CaCuSn2Zn (I-4m2, no. 119) by r²SCAN -> plasma energy 4.69 eV, rms Fermi velocity ⟨v_F²⟩^(1/2) 9.76 ×10⁵ m/s, ρ0λ product 22.3 ×10⁻¹⁶ Ω m², minimum plasma frequency 3.72 eV, plasma frequency along the direction where it is highest 5.10 eV, ρ0λ along the best axis 19.3 ×10⁻¹⁶ Ω m²
Mg6ZnIn12 (R-3) by r²SCAN -> plasma energy 5.88 eV, rms Fermi velocity ⟨v_F²⟩^(1/2) 8.51 ×10⁵ m/s, ρ0λ product 12.9 ×10⁻¹⁶ Ω m², minimum plasma frequency 5.79 eV, plasma frequency along the direction where it is highest 6.06 eV, ρ0λ along the best axis 12.5 ×10⁻¹⁶ Ω m²
Al3Si2Y3 (Cmcm, no. 63) by r²SCAN -> plasma energy 2.93 eV, rms Fermi velocity ⟨v_F²⟩^(1/2) 4.21 ×10⁵ m/s, ρ0λ product 25.1 ×10⁻¹⁶ Ω m², minimum plasma frequency 2.87 eV, plasma frequency along the direction where it is highest 2.98 eV, ρ0λ along the best axis 23.6 ×10⁻¹⁶ Ω m²
Ir2La2P3Pt2 (I-4m2, no. 119) by r²SCAN -> plasma energy 2.65 eV, rms Fermi velocity ⟨v_F²⟩^(1/2) 3.22 ×10⁵ m/s, ρ0λ product 27.3 ×10⁻¹⁶ Ω m², minimum plasma frequency 1.95 eV, plasma frequency along the direction where it is highest 2.93 eV, ρ0λ along the best axis 22.7 ×10⁻¹⁶ Ω m²
Cu9Pd2Rh (P4/mmm, no. 123) by r²SCAN -> plasma energy 5.67 eV, rms Fermi velocity ⟨v_F²⟩^(1/2) 5.67 ×10⁵ m/s, ρ0λ product 9.52 ×10⁻¹⁶ Ω m², minimum plasma frequency 5.62 eV, plasma frequency along the direction where it is highest 5.69 eV, ρ0λ along the best axis 9.48 ×10⁻¹⁶ Ω m²
CaLa5Ag6 (Cmmm) by r²SCAN -> plasma energy 3.70 eV, rms Fermi velocity ⟨v_F²⟩^(1/2) 4.40 ×10⁵ m/s, ρ0λ product 16.5 ×10⁻¹⁶ Ω m², minimum plasma frequency 3.25 eV, plasma frequency along the direction where it is highest 4.12 eV, ρ0λ along the best axis 13.4 ×10⁻¹⁶ Ω m²
NiRhSr2 (R3m, no. 160) by r²SCAN+rVV10 -> plasma energy 2.81 eV, rms Fermi velocity ⟨v_F²⟩^(1/2) 2.79 ×10⁵ m/s, ρ0λ product 21.5 ×10⁻¹⁶ Ω m², minimum plasma frequency 2.21 eV, plasma frequency along the direction where it is highest 3.06 eV, ρ0λ along the best axis 16.2 ×10⁻¹⁶ Ω m²
AlTi2V2 (C2/m, no. 12) by r²SCAN -> plasma energy 2.28 eV, rms Fermi velocity ⟨v_F²⟩^(1/2) 2.47 ×10⁵ m/s, ρ0λ product 24.7 ×10⁻¹⁶ Ω m², minimum plasma frequency 1.81 eV, plasma frequency along the direction where it is highest 2.68 eV, ρ0λ along the best axis 18.4 ×10⁻¹⁶ Ω m²
Ir3Zn (Imm2) by r²SCAN -> plasma energy 5.62 eV, rms Fermi velocity ⟨v_F²⟩^(1/2) 6.23 ×10⁵ m/s, ρ0λ product 10.2 ×10⁻¹⁶ Ω m², minimum plasma frequency 3.67 eV, plasma frequency along the direction where it is highest 7.29 eV, ρ0λ along the best axis 6.37 ×10⁻¹⁶ Ω m²
Al5InSc6 (Immm, no. 71) by r²SCAN -> plasma energy 3.19 eV, rms Fermi velocity ⟨v_F²⟩^(1/2) 4.42 ×10⁵ m/s, ρ0λ product 23.4 ×10⁻¹⁶ Ω m², minimum plasma frequency 3.12 eV, plasma frequency along the direction where it is highest 3.24 eV, ρ0λ along the best axis 22.9 ×10⁻¹⁶ Ω m²
B4ScY (Immm, no. 71) by r²SCAN -> plasma energy 5.11 eV, rms Fermi velocity ⟨v_F²⟩^(1/2) 6.20 ×10⁵ m/s, ρ0λ product 11.9 ×10⁻¹⁶ Ω m², minimum plasma frequency 4.80 eV, plasma frequency along the direction where it is highest 5.29 eV, ρ0λ along the best axis 11.0 ×10⁻¹⁶ Ω m²
Pd12ScZr3 (P4/mmm, no. 123) by r²SCAN -> plasma energy 3.08 eV, rms Fermi velocity ⟨v_F²⟩^(1/2) 8.15 ×10⁵ m/s, ρ0λ product 43.5 ×10⁻¹⁶ Ω m², minimum plasma frequency 2.56 eV, plasma frequency along the direction where it is highest 3.32 eV, ρ0λ along the best axis 38.8 ×10⁻¹⁶ Ω m²